Q: What does r2SCAN+rVV10 give for Ta(NMe2)5 adsorbed on β-Si3N4(0001) with 6.0 OH and 6.0 NH per nm² (coverage 0.67 per nm², intact) (remark: the surface is metastable, as it has a lower form; at best metastable, as a reacted form is lower in r2SCAN+rVV10)?
A: The d_min(H···N) for O-H···N hydrogen bonds donated by the surface is 1.58 Å, the largest change in Ta-N bond length on adsorption is 0.103 Å and the largest change in C-N bond length on adsorption is 0.024 Å.

Q: What does r2SCAN+rVV10 give for O3 adsorbed on amorphous Al2O3 with 7.2 OH per nm² (coverage 0.90 per nm², intact) (remark: one small patch, and a learned potential made the glass; the surface is metastable, as it has a lower form)?
A: The closest H···O hydrogen-bonding contact, surface O-H as donor is 2.01 Å and the maximum adsorption-induced O–O bond length change is 0.010 Å.

Task: estimate the r2SCAN+rVV10 result for butanal adsorbed on α-cristobalite SiO2(101) with 4.9 single silanols per nm² (coverage 0.61 per nm², intact) (remark: at best metastable, as a reacted form is lower in r2SCAN+rVV10).
Answer: closest H···O hydrogen-bonding contact, surface O-H as donor 1.73 Å, largest change in C-O bond length on adsorption 0.015 Å, maximum adsorption-induced C–C bond length change -0.013 Å and largest change in C-H bond length on adsorption -0.013 Å